Simulation summary

r²SCAN+D3 gives tetragonal yttrium orthovanadate (space group I41/amd, tetragonal) a highest vibrational frequency at Γ including longitudinal-transverse optical splitting of 974 cm^-1. Measurements on CaO (Fm-3m) find a zone-centre LO phonon of 577 cm⁻¹. revPBE gives calcium oxide a highest vibrational frequency at Γ including longitudinal-transverse optical splitting of 526 cm^-1 and a zone-center LO phonon frequency of 526 cm^-1. r²SCAN0 gives hexagonal beryllium (space group P63/mmc, hexagonal) (remark: the same as without the splitting, since it has no polar mode) a highest vibrational frequency at Γ including longitudinal-transverse optical splitting of 727 cm^-1. PBEsol, harmonic, on the crystal relaxed again in that gives 2H-WSe2 (space group P63/mmc) a highest vibrational frequency at Γ including longitudinal-transverse optical splitting of 306 cm^-1. r²SCAN+D4 predicts that orthorhombic antimony selenide has a highest vibrational frequency at Γ including longitudinal-transverse optical splitting of 232 cm^-1. LDA predicts that SiP2O7 (space group Pa-3) has a highest vibrational frequency at Γ including longitudinal-transverse optical splitting of 1355 cm^-1. PBE0 predicts that rhombohedral rubidium chlorate (space group R3m, rhombohedral) has a highest vibrational frequency at Γ including longitudinal-transverse optical splitting of 1073 cm^-1. HSEsol predicts that palmierite-type barium orthovanadate has a highest vibrational frequency at Γ including longitudinal-transverse optical splitting of 974 cm^-1. HSE06 predicts that LiNiPO4 (space group Pnma) has a highest vibrational frequency at Γ including longitudinal-transverse optical splitting of 1194 cm^-1. LDA predicts that monoclinic K3GdF6 (space group P21/c, monoclinic) has a highest vibrational frequency at Γ including longitudinal-transverse optical splitting of 475 cm^-1. B3LYP predicts that anosovite-type tantalum(V) nitride has a highest vibrational frequency at Γ including longitudinal-transverse optical splitting of 957 cm^-1. r²SCAN+U, harmonic gives perovskite YTiO3 (space group Pnma) (remark: with Born charges and ε∞ in PBEsol+U) a highest vibrational frequency at Γ including longitudinal-transverse optical splitting of 678 cm^-1. vdW-DF-cx predicts that 211 MAX phase Nb2AlC (remark: the same as without the splitting, since it is a metal in vdW-DF-cx) has a highest vibrational frequency at Γ including longitudinal-transverse optical splitting of 649 cm^-1. vdW-DF3-opt2 predicts that rock-salt NbC (space group Fm-3m) (remark: the same as without the splitting, since it is a metal in vdW-DF3-opt2) has a highest vibrational frequency at Γ including longitudinal-transverse optical splitting of 532 cm^-1. r²SCAN+D3 predicts that roquesite (copper indium sulfide) has a highest vibrational frequency at Γ including longitudinal-transverse optical splitting of 345 cm^-1. Experiment gives BN (F-43m) a zone-centre LO phonon of 1305 cm⁻¹ (cubic, polycrystal, Raman scattering). PBE gives c-boron nitride a highest vibrational frequency at Γ including longitudinal-transverse optical splitting of 1262 cm^-1 and a zone-center LO phonon frequency of 1262 cm^-1. PBEsol predicts that rhombohedral chromium tribromide has a highest vibrational frequency at Γ including longitudinal-transverse optical splitting of 307 cm^-1. revPBE+D3 gives trigonal lithium hexafluorozirconate (space group P-31m, trigonal) a highest vibrational frequency at Γ including longitudinal-transverse optical splitting of 609 cm^-1. r²SCAN+rVV10 gives 3R-LaCuO2 a highest vibrational frequency at Γ including longitudinal-transverse optical splitting of 707 cm^-1. r²SCAN+D4 gives URu2Si2 (space group I4/mmm) (remark: the same as without the splitting, since it is a metal in r²SCAN+D4) a highest vibrational frequency at Γ including longitudinal-transverse optical splitting of 426 cm^-1. AM05 gives spinel LiTi2O4 (space group Fd-3m) (remark: the same as without the splitting, since it is a metal in AM05) a highest vibrational frequency at Γ including longitudinal-transverse optical splitting of 628 cm^-1. r²SCAN+D3 gives tarapacaite (potassium chromate) a highest vibrational frequency at Γ including longitudinal-transverse optical splitting of 994 cm^-1. r²SCAN+D4 gives chalcopyrite cadmium silicon phosphide a highest vibrational frequency at Γ including longitudinal-transverse optical splitting of 510 cm^-1. B3LYP predicts that perovskite KMgF3 (space group Pm-3m) has a highest vibrational frequency at Γ including longitudinal-transverse optical splitting of 535 cm^-1. r²SCAN+D4 gives orthorhombic potassium triniobate (space group Cmcm, orthorhombic) a highest vibrational frequency at Γ including longitudinal-transverse optical splitting of 1005 cm^-1. optB88-vdW predicts that hexagonal Ta4AlC3 (space group P63/mmc, hexagonal) (remark: the same as without the splitting, since it is a metal in optB88-vdW) has a highest vibrational frequency at Γ including longitudinal-transverse optical splitting of 668 cm^-1. HSE06 predicts that cubic barium zirconate (space group Pm-3m, cubic) has a highest vibrational frequency at Γ including longitudinal-transverse optical splitting of 696 cm^-1. r2SCAN predicts that brucite magnesium hydroxide has a highest vibrational frequency at Γ including longitudinal-transverse optical splitting of 3857 cm^-1. r2SCAN predicts that m-gallium telluride has a highest vibrational frequency at Γ including longitudinal-transverse optical splitting of 283 cm^-1. r²SCAN, harmonic predicts that ZnAl2O4 spinel (space group Fd-3m) has a highest vibrational frequency at Γ including longitudinal-transverse optical splitting of 830 cm^-1. optB86b-vdW gives rock-salt CrN (space group Fm-3m) (remark: the same as without the splitting, since it is a metal in optB86b-vdW) a highest vibrational frequency at Γ including longitudinal-transverse optical splitting of 545 cm^-1. PBE+D3 predicts that corundum-type Mg4Ta2O9 has a highest vibrational frequency at Γ including longitudinal-transverse optical splitting of 800 cm^-1.